At the r²SCAN+U level, hexagonal thulium manganite (P6_3cm, #185) shows a shortest Mn–O distance of 1.87 angstrom and a shortest Tm–O distance of 2.23 angstrom.
At the DFT (r2SCAN) level, EuCo2Si2 (I4/mmm) shows a 5d orbital population per Eu atom (occupied states) of 2.1, a mean energy of the filled europium 5d states measured from the Fermi level of -3.60 eV, a 4f orbital population per Eu atom (occupied states) of 6.7, a mean energy of the filled europium 4f states measured from the Fermi level of -0.45 eV, a 3d orbital population per Co atom (occupied states) of 8.0 and a mean energy of the filled cobalt 3d states measured from the Fermi level of -2.09 eV.
According to DFT (r2SCAN), Ta3Mo5 (R-3m) has a DOS at E_F with SOC of 0.50 per eV per atom.
According to DFT (r2SCAN), Al3 Mg1 Sr2 (R-3m, #166) has a ΔH_f of -0.22 eV atom⁻¹.
According to hybrid DFT (HSE06), Bi1 Cl6 Cs1 Pb1 (P312, #149) has a computed direct band gap of 4.47 eV, a computed band gap including spin-orbit coupling of 3.57 eV and a computed smallest same-k valence-to-conduction gap with SOC of 3.57 eV.
At the DFT (r2SCAN) level, As4 Mn6 Y1 (P-6m2, #187) shows a mean atomic volume of 16.8 Å3/atom.
At the r²SCAN shifted to the HSE06 gap level, Cs2AlP3O10 (P21/c) shows an absorption threshold for vertical transitions at α = 1 μm⁻¹ of 7.93 eV, a computed E_onset − E_g of 1.39 eV, an absorption threshold for vertical transitions at α = 10 μm⁻¹ of 8.90 eV, a direct absorption coefficient at 589 nm of 0.00 per μm and a limiting efficiency of a 0.5-micrometre-thick solar cell based on the direct absorption spectrum of 0.0 %.
According to r²SCAN+rVV10, vacancy-ordered double perovskite rubidium hexachlorotellurate(IV) has a shortest Te–Cl distance of 2.54 angstrom and a shortest Rb–Cl distance of 3.59 angstrom.